DFT results

## AlGaMn<sub>6</sub>Nb<sub>2</sub>Hf<sub>2</sub> (P3m1, No. 156)
r2SCAN meta-GGA results
lowest optical phonon frequency at Γ: 95 1/cm
frequency of the highest optical mode at q = 0 neglecting LO–TO splitting: 401 1/cm

## Mo<sub>3</sub>C<sub>2</sub> (R-3c, No. 167)
r2SCAN meta-GGA results
lowest optical phonon frequency at Γ: 102 1/cm
frequency of the highest optical mode at q = 0 neglecting LO–TO splitting: 670 1/cm

## Mn<sub>3</sub>Th<sub>2</sub>LaC<sub>6</sub> (Amm2, No. 38)
r2SCAN meta-GGA results
lowest optical phonon frequency at Γ: 84 1/cm
frequency of the highest optical mode at q = 0 neglecting LO–TO splitting: 1114 1/cm